| Formula | Space group | Theory | Result |
|---|---|---|---|
| Rb2NiMnCl6 | P4/mmm | r²SCAN+U+rVV10, quasi-harmonic to first order | average linear thermal expansion coefficient at 300 K (r2SCAN+U) 22.9 ppm/K; mode-averaged Gruneisen parameter ⟨γ⟩ at T = 300 K calculated with r²SCAN+U 1.72 |
| MnSrCl$_4$ | I4$_1$/a | r²SCAN+U, quasi-harmonic to first order | average linear thermal expansion coefficient at 300 K (r2SCAN+U) 14.9 ppm/K; r2SCAN+U mean CLTE, 300 K to 1000 K 15.5 ppm/K; mode-averaged Gruneisen parameter ⟨γ⟩ at T = 300 K calculated with r²SCAN+U 1.03 |